Formula  Space group  Method  Remark  Result
Fe3Co  P4/nmm  r²SCAN  -  colour CIELAB (L*) 77; colour CIELAB (a*) 2; colour CIELAB (b*) 1; colour CIELAB (C*) 2
Mn₅Ir  Amm2  r²SCAN  metallic, and in good metals electrons carry most of the heat  bulk over shear modulus 2.06; longitudinal sound speed 4.48 km/s; transverse sound speed 2.43 km/s; mean sound speed 2.71 km/s; Debye temperature 334 K; minimum lattice thermal conductivity 0.89 W/(m K)
Pd2GeO6  Pnnm  r²SCAN  -  formation energy -0.86 eV/atom
TiPd₂Cu₂  C2/m  r²SCAN  -  mean interband ε2 from 800 to 2500 nm 27
K2PuSnBr8  P2/m  HSE  -  computed band gap 0.12 eV
Li₂AgVCl₆  R3  r²SCAN+U shifted to the HSE06 gap  -  refractive index at 589 nm (across c) 1.95; refractive index at 589 nm (along c) 1.96
Ba2Rh5Sn4  Fmmm  r²SCAN  -  width of hyperbolic range 0.00 eV; mean interband ε2 from 800 to 2500 nm 33
Gd3WO6Cl3  P63/m  r²SCAN  -  sizes of spin moments (with spin-orbit coupling, Gd) 6.85 μB; net spin moment (with spin-orbit coupling) 20.92 μB per formula unit
Cu₂Au₃Al₂  Immm  r²SCAN  -  reflectance (450 nm) 61 %; reflectance (550 nm) 61 %; reflectance (633 nm) 61 %; reflectance (650 nm) 62 %
Pt₂Bi  C2/m  r²SCAN  -  states at Fermi level with spin-orbit coupling 0.57 per eV per atom
ordered Mg₀.₈Zn₀.₂Cu  P4/mmm  r²SCAN  -  field gradient Vzz (Zn) -0.03 ×10²¹ V/m²
GaSn2Sb  I-42d  r²SCAN+rVV10  -  sunlight absorbed by an opaque piece 53 %; daylight through a 10 nm film 26 %; width of hyperbolic range 0.00 eV; mean interband ε2 from 800 to 2500 nm 12
In₂USnCl₈  P1̄  r²SCAN+rVV10  -  sizes of spin moments (with spin-orbit coupling, U) 1.77 μB; net spin moment (with spin-orbit coupling) 1.91 μB per formula unit
BaCoCl₄  I4₁/amd  r²SCAN+U+rVV10  -  Neel temperature 4.9 K; mean field temperature 7.6 K; Curie Weiss temperature -7.6 K; magnon bandwidth 1.3 meV; fastest magnon speed 1.2 km/s; slowest magnon speed 0.67 km/s
LiBaHoTe₃  Cmcm  r²SCAN+rVV10  4f levels left out  computed band gap 1.20 eV
Sr₂Pd₃InGa₄  P4̄m2  r²SCAN  -  unscreened plasma energy of free electrons 4.73 eV; least unscreened plasma energy over polarisations 3.08 eV; lowest plasmon 12.14 eV; plasmonic quality −ε1/ε2 at 633 nm 0.93; sunlight absorbed by an opaque piece 31 %; daylight through a 10 nm film 36 %